DFT results

Q: What does r2SCAN give for ZnNb2Hf2 (No. 139)?
A: The density of states within about 0.4 eV of the Fermi level is 0.926 states/eV per atom and the highest zone-centre vibration of the computed cell is 224.1 cm⁻¹.

Task: estimate the r²SCAN0 result for black orthorhombic PbCsI3 (-0.8% [100] uniaxial strain).
Answer: theoretical band gap 4.1 eV

Task: estimate the PET-OMat-S+D3(BJ) (machine-learned potential) result for InGa4Sb5 (I-4m2).
Answer: volume 30 Å³ per atom

Task: estimate the HISS result for In7PAs6 (R3m) (+2% uniaxial strain along [11-20]).
Answer: theoretical band gap 0.8 eV